DFT-PBEsol run on VCr4Al, (101) film, about 8 Å thick, with Mn for the outermost Cr (remark: doubtful) finished: net magnetic moment = 0.4 μB/atom
DFT (LDA) run on trigonal Ir₂Co₂PbGeO₁₂ (P31m) finished: net magnetic moment = 0.0 μB/atom
DFT-r2SCAN run on tetragonal Fe₅Sb₄(110) (I4/m), 6.5 Å thick layer finished: net magnetic moment = 1.3 μB/atom
vdW-DF-C09 run on triclinic CoPt₄Cu₅(100) (P-1), 8.5 Å thick layer finished: net magnetic moment = 0.3 μB/atom
DFT-PBEsol run on tetragonal BaCoSi(100) (P4/nmm), 3.9 Å thick layer finished: net magnetic moment = 0.0 μB/atom
DFT-PBEsol run on cubic YFeF₆(001) (Fm-3m), 4.1 Å thick layer finished: net magnetic moment = 0.6 μB/atom
PBEsol+SOC run on Ni3Sn-type UPt₃(0001), 7.4 Å thick layer (remark: doubtful) finished: net magnetic moment = 0.3 μB/atom
DFT-PBEsol run on V4SiSe8 (F-43m), (001) surface, 10.0 Å film finished: net magnetic moment = 0.3 μB/atom
HSEsol run on VTlF2 (R-3m), (11-20) surface, 8.2 Å film finished: net magnetic moment = 0.8 μB/atom
DFT-PBEsol run on tetragonal Hf₆TiMnPd₄ (I4mm) (remark: not the ground state) finished: net magnetic moment = 0.2 μB/atom
DFT-r2SCAN run on rhombohedral KCrSeTe(11-20) (R3m), 3.9 Å thick layer finished: net magnetic moment = 0.8 μB/atom
HSE12s run on Cr₂TeO₆, film with its surfaces parallel to the (001) planes, around 9 angstroms thick, outermost oxygen swapped out for selenium finished: net magnetic moment = 0.7 μB/atom
BEEF-vdW run on IrCo, film with its surfaces parallel to the (010) planes, thickness ≈ 8 Å, indexed as {0001} in the underlying hexagonal cell, Pt substituted for the outermost Co finished: net magnetic moment = 0.5 μB/atom
DFT-r2SCAN run on orthorhombic Ti₃MoCo₂ (Cmmm) finished: net magnetic moment = 0.1 μB/atom
sX-LDA run on MnSbS2Cl (Pnma), (010) surface, 3.8 Å film (remark: not the ground state) finished: net magnetic moment = 1.0 μB/atom
DFT-r2SCAN run on monoclinic TiVO₃(110) (P2₁/m), 9.8 Å thick layer (remark: doubtful) finished: net magnetic moment = 0.3 μB/atom